Simulation summary

Formula; Symmetry; System; Method; Average nearest-neighbor outward relaxation at the defect site [angstrom]; Maximum host-atom displacement [angstrom]
In4Ga2As5Sb; P2; neutral As vacancy (site 2 of 3), 24-atom cell; DFT (r2SCAN); -0.182; 0.819
Rb₂AgCoCl₆ (rubidium silver cobalt chloride); Fm3̄m; neutral Ag-site vacancy (V_Ag), simulation box of 40 atoms; DFT (r2SCAN); 0.013; 0.102
Ti₂Ta₂Ru₃Cu intermetallic; R3m; neutral Ta antisite on the Ru site (Ta_Ru) (site 2 of 3), simulation box of 32 atoms; DFT (r2SCAN); 0.008; 0.047
ordered In₀.₂₅Ga₀.₁₂₅Al₀.₆₂₅N; Cm; neutral N-site vacancy (V_N) (site 6 of 8), simulation box of 32 atoms; DFT (r2SCAN); 0.021; 0.147